Computed values

Within optB88-vdW//rev-vdW-DF2, CH2CHCHCH2O(ads) → CH2CHCCH2O(ads) + H(ads) on the Ru(10-15) surface (remark: not checked against measurements) is found to have a ΔrE for separately adsorbed species of 0.09 eV.